Simulation summary

Compound  Space group  Functional  Remark  Magnetization M [μB/atom]
HP-Bi2O3  P31c  optB86b-vdW  -  0.0
CuMgMnPtSe₄  P-1  r2SCAN+rVV10  -  0.0
SrMnGeO₅  P6₃/mmc  r2SCAN+U  -  0.0
VSi₆C₆HS₂  P3m1  r2SCAN  -  0.0
Au₄MoO₄  P-42m  r2SCAN  -  0.0
CuIrO₃  P2/m  r2SCAN  the magnetic order is undecided  0.0
Mn₂Co₅Sn  Cmmm  r2SCAN  -  1.9
CaCu5-type YFe5  P6/mmm  r2SCAN  -  2.0
Mg₃Mo  Cmcm  r2SCAN  -  0.0
InGaV₂O₆  R3  r2SCAN+U  -  0.0
Al2V2BO8  P21  HSE06  the magnetic order is undecided  0.2
CuInSiSe₄  I-4  r2SCAN  -  0.0
Ta3Fe3BiSb2  P3m1  r2SCAN  -  0.0
SrZr₃CS₅  P2₁/c  r2SCAN  -  0.0
Li₂MgAs₂  P6₃mc  r2SCAN+rVV10  -  0.0
Cu3ScO3  P2/c  r2SCAN  -  0.0